Computed values

A film, in (0001) orientation, of TiZn$_3$ (t ≈ 8 Å, outermost Zn atoms replaced with Pt) was studied in HSE06, where its work function equals 4.8 eV.
Within SevenNet-0 (machine-learned potential), a neutral In-site vacancy (VIn) (site 5 of 7) in ordered In$_{0.875}$Al$_{0.125}$As (R3m) (vs. pure elements, 48 atoms/cell) is found to have a formation energy of 1.9 eV.
Mg$_2$SrZn$_2$ (I4/mmm) was studied in PET-MAD-S 1.6 (machine-learned potential), where its formation energy equals -0.2 eV/atom.
Within r²SCAN, a Sn dopant on an In site (SnIn) in AlAs$_4$Ga$_2$In (P$\bar{4}$2m) (1 in every 4 substituted) is found to have a substitution energy of 1.5 eV.
The (110) facet of AgCuInSc (F$\bar{4}$3m) (11.5 Å thin film) was studied in HSE06, where its computed band gap equals 0.0 eV.
The (110) surface of MgPtNiAl (F-43m) (8.5 Å film) was studied in r2SCAN+rVV10, where its surface energy equals 1.6 J/m2.
A neutral Zr-site vacancy (VZr) in Al$_3$CuNiPdZr$_3$ (P$\bar{6}$) (supercell of 27 atoms) was studied in HISS, where its density of states within about 0.4 eV of the Fermi level equals 0.467 states/eV per atom.
ScSe$_4$Y$_4$ (I4/m) was studied in PBEsol, where its lowest optical phonon at the zone centre (negative if imaginary) equals 65.49 cm⁻¹.
Within SCAN+rVV10, In$_2$IrSr (Cmcm) (remark: doubtful: it includes the strain energy of another functional's geometry) is found to have a formation energy of -0.5 eV/atom.
The (010) facet of Cd$_3$Se$_3$TeZn (Cm) (6.4 Å thin film) was studied in PET-OMat-S (machine-learned potential), where its surface energy equals 0.2 J/m2.
A Fe dopant on a Si site (FeSi) in Si$_2$Ta (P3$_1$12) (1 in every 18 substituted) was studied in PBEsol, where its density of states within about 0.4 eV of the Fermi level equals 0.353 states/eV per atom, its spin polarisation near the Fermi level equals -12.34 %, its net spin moment of the cell equals 2.602 μB and its largest spin moment on one atom equals 2.272 μB.
Within EAM (force field), the (100) facet of CoNi$_4$Pt$_4$ (I4/mmm) (15.8 Å thin film) is found to have a surface energy of 2.8 J/m2.